Hg₃SeTe₂(100) surface [I4̄m2], 4.5-Å-thick slab; GGA-PBEsol; surface energy 0.15 J/m²
NiCo(112̄0) surface [R3̄m], 3.7-Å-thick slab; r²SCAN+rVV10 (remark: doubtful: it includes the strain energy of another functional's geometry); surface energy 2.79 J/m²
cubic GaSb(110) surface, 4.3-Å-thick slab; SCAN (remark: doubtful: it includes the strain energy of another functional's geometry); surface energy 0.49 J/m²
Ni₃P₂Cl₂(010) surface [C2/m], 7.9-Å-thick slab; GGA-PBE; surface energy 0.25 J/m²
Ni2MnGa [I4/mmm], (100) surface, 5.6 Å film; SevenNet-l3i5 (machine-learned potential); surface energy 1.56 J/m²
HfGa2-type Al₂Ti(001) surface, 6.0-Å-thick slab; EAM (force field); surface energy 1.08 J/m²
AlInO₃(112̄0) surface [R3c], 5.2-Å-thick slab; MACE-MPA-0 (machine-learned potential); surface energy 1.12 J/m²
Cu₂GeSe₄(101) surface [I4̄2m], 4.8-Å-thick slab; GGA-PBEsol; surface energy 0.37 J/m²
orthorhombic IrSi(001) surface, 6.3-Å-thick slab; GGA-PBEsol; surface energy 2.41 J/m²
NbP(110) surface [I4₁md], 3.5-Å-thick slab; r²SCAN; surface energy 2.18 J/m²
D1a Ni₄W(110) surface, 4.0-Å-thick slab; GGA-PBE (remark: doubtful: it includes the strain energy of another functional's geometry); surface energy 2.58 J/m²
TiZrSi₂(100) surface [Pmn2₁], 3.7-Å-thick slab; GGA-PBE; surface energy 1.88 J/m²